Computed values

formula  case  functional  isotropic ⁹Be hyperfine coupling a [MHz]  axial ⁹Be hyperfine coupling b (A∥ = a + 2b) [MHz]  quadrupole coupling eQVzz/h of ⁹Be [MHz]  net spin on the atom (in its Voronoi cell) [electrons]
GaN  defect pair of an aluminum atom occupying a gallium lattice site and a beryllium atom occupying a gallium lattice site, charge 0, spin 1/2, about Cs symmetry, nucleus: Be with 3 N at 1.71 Å, part of the defect, 2.68 Å from the atom with the most spin  r²SCAN on HSE06 geometries  1.44  -0.45  2.01  0.002